{"formula": "amorphous SiO2 surface with 4.1 OH groups per nm²", "case": "band of the O-H stretch of hydrogen-bonded OH bonded to Si (the higher in wavenumber of 2 such; one mode per cell) at the reacting site before the step O-H* + SiH3(NiPr2) → O-SiH3* + HNiPr2, cell area 1.5 nm²", "xc": "r2SCAN+rVV10", "remark": "not checked against measurements; one small patch, and a learned potential made the glass", "IR intensity per cell with the field normal to the surface [km/mol]": 0.2}
{"formula": "otherwise H-passivated (110) surface of Si", "case": "band of the wag of SbH2 bonded to Si (mixed with the motion of the slab's own bonds; one mode per cell) at the reacting site after the step SbH3(g) → SbH2* + H* (at two bonded surface atoms (bare Si and bare Si)), cell area 1.3 nm²", "xc": "PBEsol", "remark": "not checked against measurements; the product may have lower forms", "IR intensity per cell with the field normal to the surface [km/mol]": 3.7}